Calculated properties

When a Ga atom (neighbours O at 1.86, 1.91, 1.96 and 2.01 Å; H at 1.71 Å; nearest metal Ga at 3.01 Å; 1.71 Å from the defect) at an O vacancy holding one H (charge +1; as H on metal; the missing O was bonded to 2 In and 2 Ga; nearest metals Ga at 1.8 Å, In at 2.1 Å, Ga at 2.3 Å, In at 2.5 Å and In at 3.6 Å) in melt-quenched amorphous InGaZnO4 (quench rate 270 K/ps) is calculated with r²SCAN (remark: not checked against measurements; a learned potential made the glass; without the cell's charged background, about 0.2 eV higher per unit of positive charge; with the core hole its sign may differ), the Ga 1s BE shift (initial state only) vs. mean Ga BE of the defect-free film is 0.56 eV and the change in the atom's initial-state Ga 1s binding energy on introducing the defect is 0.49 eV.